Calculated properties

At the HISS level, a two-dimensional crystal of S2Zr in R-3m, rhombohedral (4-layer-thick film) shows a mean electron effective mass of 0.48 electron masses.